Calculated properties

crystal	functional	remark	electronic reaction energy ΔE$_{r}$ [eV]	Gibbs free energy change at 200 °C for gaseous reactants and products each at 1 bar [eV]	Gibbs free energy change at 300 °C for gaseous reactants and products each at 1 bar [eV]	Gibbs free energy change at 400 °C for gaseous reactants and products each at 1 bar [eV]
the reaction Ni(CH2CHCH2)Cp(g) + 3 H2(g) → Ni(s) + 4 C2H4(g)	r2SCAN+rVV10//rev-vdW-DF2	this method missed its lab check, putting depositions too far uphill	-0.44	-0.55	-0.65	-0.74
reaction MoO2I2(g) → Mo(s) + I2(g) + O2(g)	optB88-vdW//rev-vdW-DF2	this method missed its lab check, putting depositions too far uphill	5.64	5.05	4.93	4.81
the reaction W(CH3)6(g) + 6 O2(g) → W(s) + 6 CO2(g) + 9 H2(g)	optB88-vdW//rev-vdW-DF2	this method missed its lab check, putting depositions too far uphill	-24.39	-29.88	-30.75	-31.65